Computed values

With HSE06 at r2SCAN's lattice, we obtain for interstitial B in monoclinic HfO2 (P21/c) (charge +1, C1 symmetry) an average B–O bond length over 2 bonds to the defect B of 1.412 Å.